Simulation summary

Q: What does r2SCAN+rVV10 give for P42/nmc tetragonal HfO2, Nd on 18.8% of cation sites, compensating O vacancies on 4.69% of O sites (stress-free, one quasi-random Hf26Nd6O61 cell) (remark: the tetragonal cell is distorted, and is tetragonal only on average; nearer to cubic than to tetragonal)?
A: The mass per unit volume is 9.783 g/cm³ and the effective infrared-active mode frequency is 244 cm-1.

Task: estimate the rev-vdW-DF2 result for solid-phase Os(C5H5)2 (molecular crystal, space group Pnma, 4 formula units per primitive cell, hypothetical packing copied from the Ru analogue).
Answer: volumetric mass density 2.744 g/cm³, minimum lattice parameter, min(a, b, c) 6.948 angstrom, lattice constant along the cell axis of intermediate length 8.722 angstrom, length of the longest crystallographic axis 12.801 angstrom and lowest non-acoustic phonon frequency at the Gamma point 22 cm-1

Q: What does r2SCAN+rVV10 give for (Li, B)-codoped w-ZnO with Li on 8.33% and B on 8.33% of cation sites (stress-free, one quasi-random Zn40Li4B4O48 cell)?
A: The mass per unit volume is 5.330 g/cm³, the effective polar phonon frequency for E ⊥ c is 377 cm-1 and the effective frequency of polar phonons polarized along c is 401 cm-1.

Task: estimate the r2SCAN+rVV10 result for wurtzite Ga0.75Sc0.25N containing 8.33 at.% boron relative to total cations (stress-free, one quasi-random Ga32Sc12B4N48 cell).
Answer: mass per unit volume 5.151 g/cm³, effective polar phonon frequency for E ⊥ c 526 cm-1 and effective frequency of polar phonons polarized along c 503 cm-1

Q: What does r2SCAN+rVV10 give for wurtzite Ga0.75Sc0.25N with Gd on 16.7% of the cation sites (stress-free, one quasi-random Ga28Sc12Gd8N48 cell)?
A: The mass per unit volume is 5.863 g/cm³, the effective polar phonon frequency for E ⊥ c is 496 cm-1 and the effective frequency of polar phonons polarized along c is 409 cm-1.

Q: What does r2SCAN+rVV10 give for the tetragonal polymorph of ZrO2 (P42/nmc) with 6.25% of its cation sites taken by La and 6.25% by V (stress-free, one quasi-random Zr28La2V2O64 cell)?
A: The mass per unit volume is 5.982 g/cm³ and the effective infrared-active mode frequency is 238 cm-1.

Task: estimate the r2SCAN+rVV10 result for wurtzite Al0.75Sc0.25N containing 8.33 at.% yttrium relative to total cations ((0001) film at -1% biaxial strain, one quasi-random Al32Sc12Y4N48 cell).
Answer: mass per unit volume 3.611 g/cm³, effective polar phonon frequency for E ⊥ c 602 cm-1 and effective frequency of polar phonons polarized along c 493 cm-1

Q: What does r2SCAN+rVV10 give for wurtzite-type Al0.75Sc0.25N doped with zinc on 4.17% of the cation sites and oxygen on 4.17% of the anion sites (stress-free, one quasi-random Al34Sc12Zn2N46O2 cell)?
A: The mass per unit volume is 3.475 g/cm³, the effective polar phonon frequency for E ⊥ c is 611 cm-1 and the effective frequency of polar phonons polarized along c is 505 cm-1.

Task: estimate the r2SCAN+rVV10 result for polar orthorhombic (Pca21) HfO2 with In on 6.25% of the cation sites and compensating vacancies on 1.56% of the O sites ((001) film at 0% biaxial strain, one quasi-random Hf30In2O63 cell).
Answer: mass per unit volume 10.274 g/cm³ and effective infrared-active mode frequency 309 cm-1

Task: estimate the r2SCAN+rVV10 result for P21/c Hf0.5Zr0.5O2 with 12.5% of the cations replaced by Bi, charge-balanced by O vacancies at 3.12% site concentration (stress-free, one quasi-random Hf14Zr14Bi4O62 cell).
Answer: mass per unit volume 8.070 g/cm³ and effective infrared-active mode frequency 315 cm-1

Task: estimate the rev-vdW-DF2 result for solid Rh(C5Me5)(cod) (molecular crystal, space group P21/c, 4 formula units per primitive cell, hypothetical packing copied from the Co analogue).
Answer: volumetric mass density 1.492 g/cm³, lattice parameter (unique axis) 9.375 angstrom and lowest non-acoustic phonon frequency at the Gamma point 32 cm-1

Q: What does r2SCAN+rVV10 give for polar orthorhombic (Pca21) HfO2 with Mg on 3.12% of the cation sites and compensating vacancies on 1.56% of the O sites (stress-free, one quasi-random Hf31MgO63 cell)?
A: The mass per unit volume is 10.293 g/cm³ and the effective infrared-active mode frequency is 309 cm-1.

Task: estimate the rev-vdW-DF2 result for solid Zr(C8H8F3)2Cl2 (C8H8F3 has SMILES FC(F)(F)CC[c-]1cccc1) (molecular crystal, space group C2/c, 2 formula units per primitive cell).
Answer: volumetric mass density 1.833 g/cm³ and lattice parameter (unique axis) 6.586 angstrom

Task: estimate the r2SCAN+rVV10 result for ZrO2 (polar orthorhombic, Pca2_1) co-doped with Al on 12.5% and Ge on 6.25% of cation sites, with charge-compensating vacancies on 3.12% of the O sublattice (stress-free, one quasi-random Zr26Al4Ge2O62 cell) (remark: the polar phase is strongly distorted).
Answer: mass per unit volume 5.621 g/cm³ and effective infrared-active mode frequency 289 cm-1

Task: estimate the r2SCAN+rVV10 result for wurtzite Al0.75Sc0.25N containing 8.33 at.% lanthanum relative to total cations ((0001) film at -2% biaxial strain, one quasi-random Al32Sc12La4N48 cell).
Answer: mass per unit volume 3.889 g/cm³, effective polar phonon frequency for E ⊥ c 564 cm-1 and effective frequency of polar phonons polarized along c 470 cm-1

Q: What does DFT (PBEsol) give for randomly placed Mo vacancies in Al8Mo3 [C2/m] (6.1 per 100 lattice sites, or 22% of the Mo sites)?
A: The mass per unit volume is 4.51 g/cm³ and the volumetric strain with respect to the ideal crystal with an equal number of sites (error bar of at least 0.5 percentage points) is -0.8 %.